[PET-OMat-S (machine-learned potential)] WRu6Ti5 (Cmmm): shear modulus (Hill average) = 99.00 GPa, Young's modulus (Hill average) = 257.9 GPa, Poisson's ratio (Hill average) = 0.302, longitudinal speed of sound in a polycrystal = 6.005 km/s, transverse speed of sound in a polycrystal = 3.196 km/s, elastic Debye temperature = 434.0 K
[PET-MAD-S 1.6+D3(BJ) (machine-learned potential)] CsBaTeF (P4/nmm): shear modulus (Hill average) = 13.46 GPa, Young's modulus (Hill average) = 34.46 GPa, elastic constant C11 = 39.67 GPa, elastic constant C12 = 18.00 GPa, elastic constant C13 = 17.52 GPa, elastic constant C33 = 50.34 GPa
[SevenNet-l3i5 (machine-learned potential)] Na₃RuF₇ (Cm): shear modulus (Hill average) = 10.08 GPa, Young's modulus (Hill average) = 27.00 GPa, Poisson's ratio (Hill average) = 0.339, longitudinal speed of sound in a polycrystal = 3.616 km/s, transverse speed of sound in a polycrystal = 1.784 km/s, elastic Debye temperature = 244.8 K
[PET-OMat-S (machine-learned potential)] Hf₂CoIn (P4/mmm): shear modulus (Hill average) = 28.06 GPa, Young's modulus (Hill average) = 77.58 GPa, elastic constant C11 = 164.9 GPa, elastic constant C12 = 75.58 GPa, elastic constant C13 = 92.24 GPa, elastic constant C33 = 141.5 GPa
[PET-OMat-S (machine-learned potential)] Mg₄Ta₂Ni₃Pd₃ (P4/mmm), lattice parameters set to Mg₄Ta₂Pd₃Pt₃ values: shear modulus (Hill average) = 31.62 GPa, Young's modulus (Hill average) = 83.41 GPa, elastic constant C11 = 105.2 GPa, elastic constant C12 = 44.45 GPa, elastic constant C13 = 75.72 GPa, elastic constant C33 = 107.3 GPa
[SevenNet-0 (machine-learned potential)] Sc6In2BN (P4/mmm): shear modulus (Hill average) = 25.87 GPa, Young's modulus (Hill average) = 70.21 GPa, elastic constant C11 = 147.6 GPa, elastic constant C12 = 38.35 GPa, elastic constant C13 = 53.99 GPa, elastic constant C33 = 149.1 GPa
[PBEsol] SnGe4SiN8 (I-4): shear modulus (Hill average) = 87.61 GPa, Young's modulus (Hill average) = 227.2 GPa, elastic constant C11 = 252.2 GPa, elastic constant C12 = 156.8 GPa, elastic constant C13 = 151.8 GPa
[PET-OMAD-S (machine-learned potential)] Hf₃TiBi₂As₂ (P3m1): shear modulus (Hill average) = 55.33 GPa, Young's modulus (Hill average) = 141.5 GPa, elastic constant C11 = 151.9 GPa, elastic constant C12 = 68.73 GPa, elastic constant C13 = 90.14 GPa, elastic constant C33 = 161.4 GPa
[EAM (force field)] Ni₂Co₇ (Immm): shear modulus (Hill average) = 66.21 GPa, Young's modulus (Hill average) = 176.7 GPa, Poisson's ratio (Hill average) = 0.334, longitudinal speed of sound in a polycrystal = 5.497 km/s, transverse speed of sound in a polycrystal = 2.743 km/s, elastic Debye temperature = 410.6 K
[PET-OMat-S (machine-learned potential)] Ir₃Pd (Pmmn), lattice parameters set to Co₃Pd values: shear modulus (Hill average) = 221.2 GPa, Young's modulus (Hill average) = 603.6 GPa, Poisson's ratio (Hill average) = 0.365, longitudinal speed of sound in a polycrystal = 6.645 km/s, transverse speed of sound in a polycrystal = 3.067 km/s, elastic Debye temperature = 448.5 K
[PET-OMat-S (machine-learned potential)] AgMnO₂ (P1̄): shear modulus (Hill average) = 34.76 GPa, Young's modulus (Hill average) = 94.14 GPa, Poisson's ratio (Hill average) = 0.354, longitudinal speed of sound in a polycrystal = 5.008 km/s, transverse speed of sound in a polycrystal = 2.381 km/s, elastic Debye temperature = 337.5 K
[r2SCAN+D3(BJ)] Sb₂S₂Se (R3̄m): shear modulus (Hill average) = 22.49 GPa, Young's modulus (Hill average) = 56.05 GPa, elastic constant C11 = 95.47 GPa, elastic constant C12 = 31.55 GPa, elastic constant C13 = 18.84 GPa
[PET-OMat-S (machine-learned potential)] Ru₄CuPt₃Al₈ (I4/mmm): shear modulus (Hill average) = 92.67 GPa, Young's modulus (Hill average) = 237.7 GPa, elastic constant C11 = 306.7 GPa, elastic constant C12 = 107.2 GPa, elastic constant C13 = 135.1 GPa, elastic constant C33 = 269.0 GPa
[HSEsol] TiAl7 (Fm-3m) (remark: doubtful): shear modulus (Hill average) = 33.95 GPa, Young's modulus (Hill average) = 91.61 GPa, elastic constant C44 = 36.24 GPa, Poisson's ratio (Hill average) = 0.349, longitudinal speed of sound in a polycrystal = 6.857 km/s, transverse speed of sound in a polycrystal = 3.302 km/s
[PET-MAD-S 1.6 (machine-learned potential)] CsICl₆ (R3̄): shear modulus (Hill average) = 5.55 GPa, Young's modulus (Hill average) = 13.94 GPa, elastic constant C11 = 15.74 GPa, elastic constant C12 = 5.16 GPa, elastic constant C13 = 5.19 GPa, elastic constant C33 = 24.47 GPa
[PET-OMat-S+D3(BJ) (machine-learned potential)] C₅H₈Cl₈Nb₂O₅ (P2₁/c): shear modulus (Hill average) = 5.15 GPa, Young's modulus (Hill average) = 12.87 GPa, Poisson's ratio (Hill average) = 0.249